DFT results

| compound | functional | work of separation (WoS) [J m⁻²] | closest atomic contact across the interface [Å] | Φ(PaAs$_{2}$) − Φ(ScS) [eV] |
|---|---|---|---|---|
| PaAs$_{2}$(001)/ScS(100) interface | r2SCAN+rVV10 | 0.98 | 2.80 | 1.96 |